Simulation summary

## trigonal ordered MgTe0.5Se0.5 in P3m1, manganese replacing magnesium, Wyckoff position 1b at (1/3, 2/3, 0.46)
r2SCAN+rVV10 with HSE06 band edges results
number of unpaired electrons in the +1 charge state: 4
number of unpaired electrons in the 0 charge state: 5

## trigonal Cs2Sn(NH2)6 in P-3, vacant cesium site
HSE06 results
remark: further charges may be stable
acceptor ionization energy (0/-1): 0.97 eV
(0/-1) CTL below the CBM: 3.27 eV

## quartz (SiO2) in P3_221, arsenic replacing silicon complexed with a vacant oxygen site
PBE0 results
remark: the host may rearrange around As_Si–v_O(+1)
binding energy ((As_Si–Va_O)^{+1} formed from As_Si^{+1} + Va_O^{0}, positive if bound): 2.77 eV

## BaDy2PdO5 in P4/mbm, N on O's site, site 8k at 0.36 0.86 0.26, in the growth that favours it most
r2SCAN with HSE06 band edges results
midgap formation energy: 3.75 eV

## orthorhombic BaAl2Si2 in Cmcm, (001) surface, terminated by Ba over Si
r2SCAN results
work function φ: 1.74 eV

## Ta2Au in P42/mnm, (001) surface, ending in Ta6Au5 over 4 Ta
r2SCAN results
work function φ: 4.63 eV

## wurtzite ZnO in P63mc, N on O's site next to interstitial Zn
HSE06 results
binding energy ((N_O–Zn_i)^{+2} formed from N_O^{0} + Zn_i^{+2}, positive if bound): 0.33 eV
binding energy ((N_O–Zn_i)^{+1} formed from N_O^{-1} + Zn_i^{+2}, positive if bound): 1.61 eV

## tetragonal Zn2GaPN4 in I-4, (110) surface, terminated by half a layer of ZnGa over N
r2SCAN results
outward displacement of the outermost Zn atoms relative to the slab centre: -0.27 angstrom
outward displacement of the outermost Ga atoms relative to the slab centre: -0.36 angstrom

## monoclinic Sr6Sc2Al4O15 in C2, (100) surface, terminated by Sr over O, from the bulk band edges
HSE06 results
ionisation energy: 3.40 eV

## orthorhombic Sr2TaN3 in Cmc2_1, oxygen replacing nitrogen, 8b site (0.14, 0.2, 0.53)
r2SCAN with HSE06 band edges results
remark: further charges may be stable
number of unpaired electrons in the +1 charge state: 0.00
number of unpaired electrons in the 0 charge state: 1

## orthorhombic perovskite CuSeO3, (101) surface, terminated by O over 2 Se, 2 O and 2 O, from the bulk band edges
r2SCAN results
ionisation energy: 6.72 eV

## orthorhombic Ba(H2PO2)2 in Ccce
r2SCAN+rVV10 results
monolayer thickness excluding van der Waals radii: 6.25 angstrom
bulk interlayer spacing: 7.53 angstrom
shortest distance between atoms in adjacent layers: 2.08 angstrom

## LaRh2P2 in P4/nmm, (001) surface, ending in half a plane of P over La
r2SCAN results
work function φ: 3.95 eV

## diamond cubic Si in Fd-3m, N on Si's site next to Te on Si's site
HSE06 results
binding energy (EF at the VBM, positive if bound): 1.29 eV
binding energy (EF at midgap, positive if bound): 2.32 eV
binding energy (EF at the CBM, positive if bound): 2.14 eV
binding energy (neutral defects, positive if bound): 2.35 eV

## monoclinic Ga2O3, cadmium replacing gallium, 4i site at (0.34, 0, 0.19)
DD-RSH-CAM results
zero-phonon line (ZPL) for electron capture at q = 0: 3.56 eV
dFC (electron capture, initial charge state 0): 1.37 eV
mean phonon energy ħω for electron capture at q = 0: 52 meV
HR factor S, lower limit (e⁻ capture, charge state 0): 26.6
classical electron capture barrier for charge state 0: 0.88 eV
peak photon energy emitted if electron capture by the 0 charge state is radiative: 2.19 eV

## rhombohedral ordered Mg0.5Cd0.5Te in R3m, magnesium vacancy diffusion, ion charge: 2, path: the easiest
r2SCAN+rVV10 on a learned potential's paths results
diffusion barrier: 0.80 eV